Computed values

Si6CGe5 (P3m1) by optB88-vdW → density of states within about 0.4 eV of the Fermi energy 0.075 states/eV per atom